First-principles data

| Formula | Symmetry | Case | Functional | Result |
|---|---|---|---|---|
| Fe2CoNi | Pmmm | (110) surface, 6.1 Å film | GGA-PBEsol | surface energy per unit area 2.51 J m-2 |
| PtNiGeSi | Pmn21 | (100) surface, 7.1 Å film | SevenNet-l3i5 (machine-learned potential) | surface energy per unit area 1.24 J m-2 |
| trigonal ScAlN₂ | #156 | - | GGA-PBEsol | calculated min. direct gap 3.136 eV |
| trigonal SnSTe | #156 | - | r2SCAN+D3(BJ) | DOS near E_F (about ±0.4 eV) 0.249 states/eV per atom |
| rhombohedral GeBi₂Te₄ | #166 | nanosheet, number of layers: 2 | DFT-LDA | electron affinity (EA) 4.36 eV |
| tetragonal C | #141 | P substitutional (PC), 1-in-32 doping, with -1% equibiaxial strain parallel to (001) | GGA-PBEsol | energy of substitution 6.51 eV |
| GaAl4P5 | I-4 | (100) surface, 8.6 Å film | MS2 | calculated min. direct gap 1.210 eV |
| orthorhombic Al₂B₄PN₅ | #21 | - | MACE-MPA-0 (machine-learned potential) | K_0 216 GPa |
| YNbO4 | P2/c | neutral Y interstitial, 24-atom cell, from the pure elements | GGA-PBEsol | ΔE_f 2.66 eV |
| KBa3 | Fm-3m | - | GGA-PBEsol | DOS near E_F (about ±0.4 eV) 1.582 states/eV per atom; direction-averaged Drude plasma frequency 2.351 eV; product of resistivity and electron mean free path, averaged over directions 23.96 10⁻¹⁶ Ω m²; alloy formation energy referenced to the Im-3m phases of potassium and barium 126.5 meV/atom |
| CaZnF4 | I41/a | (001) surface, 8.4 Å film | GGA-PBE | avg. NN distance r_NN 2.005 Å; slab thickness between the outermost nuclei 7.517 Å; closest atom–atom distance 1.923 Å |
| orthorhombic Al₃PN₂ | #36 | - | MACE-MPA-0 (machine-learned potential) | cell volume per atom 13.3 Å³ per atom |
| rhombohedral Li₅Sn₂ | #166 | (0001) slab, 6.6 Å thick film | GGA-PBEsol | work function Φ 2.81 eV |
| cubic Ta₃Pb | #223 | - | GGA-PBEsol | lattice parameter a 5.309 Å |
| C54 TiGe2 | Fddd | (100) surface, 4.9 Å film | DFT-LDA | avg. NN distance r_NN 2.394 Å; slab thickness between the outermost nuclei 2.963 Å; closest atom–atom distance 2.325 Å |
| monoclinic LuGaO₃ | #12 | (001) slab, 11.9 Å thick film | HSE | electron affinity (EA) 4.19 eV |